GaCuIr [P-6m2]
functional: r2SCAN
worst-axis ρ0λ: 12.0 ×10⁻¹⁶ Ω m²

Pd6AuIn5 [Immm]
functional: r2SCAN
worst-axis ρ0λ: 10.9 ×10⁻¹⁶ Ω m²

Ga5RhRu4 [P4/mmm]
functional: r2SCAN
worst-axis ρ0λ: 13.0 ×10⁻¹⁶ Ω m²
spin polarization P of the electric current: 0.0 %

V2AlC [R3m]
functional: r2SCAN
worst-axis ρ0λ: 34.5 ×10⁻¹⁶ Ω m²

CrW4Nb3 [P4/mmm]
functional: r2SCAN
worst-axis ρ0λ: 12.1 ×10⁻¹⁶ Ω m²

Zr6Zn5Ga [Immm]
functional: r2SCAN
worst-axis ρ0λ: 20.8 ×10⁻¹⁶ Ω m²

Sr8MgIn2 [Immm]
functional: r2SCAN
worst-axis ρ0λ: 57.9 ×10⁻¹⁶ Ω m²
spin polarization P of the electric current: -10 %

AuAg4Ba7 [Cm]
functional: r2SCAN
worst-axis ρ0λ: 45.4 ×10⁻¹⁶ Ω m²